AlN, point defect C_{Al}, net spin 1 μB at charge 0 and 0 μB at charge -1; hybrid DFT (HSE06); transition level above valence band (0/-1): 4.02 eV; transition level below conduction band (0/-1): 1.57 eV
ordered Mg0.25Zn0.75Se (P-43m, #215), point defect Y_{Mg}, an ordered alloy; HSE06 + a hydrogenic model with r2SCAN's band mass (remark: the host's gap may be too narrow; this method missed its lab check); transition level above valence band (+1/0): 2.61 eV; transition level below conduction band (+1/0): 0.03 eV